| compound | symmetry | functional | result |
|---|---|---|---|
| rhombohedral Cu3Bi | R-3m | PET-OMAD-S (machine-learned potential) | lowest q = 0 optical phonon frequency ν_opt (minus sign if imaginary) 36.06 cm^-1 |
| tetragonal V7Ni | I4/mmm | MACE-MPA-0 (machine-learned potential) | lowest q = 0 optical phonon frequency ν_opt (minus sign if imaginary) 142.2 cm^-1 |
| rhombohedral Sc4RhCu2Sn | R-3m | PET-OMat-S (machine-learned potential) | lowest q = 0 optical phonon frequency ν_opt (minus sign if imaginary) 70.21 cm^-1 |
| cubic KLi3Ta4O12 | Im-3 | PBEsol | lowest q = 0 optical phonon frequency ν_opt (minus sign if imaginary) 55.28 cm^-1; average electronic part of the relative permittivity 5.595; direction-averaged n(0) 2.365; birefringence Δn (ne − no) 0.000 |